Task: estimate the PBEsol result for MgGaScSe2STe [P1, no. 1].
Answer: formation energy -0.95 eV/atom

Task: estimate the HSE06 result for Rb2FeF5 [P4/mmm, no. 123] (+3% uniaxial strain along [001]).
Answer: mean transverse strain -0.874 %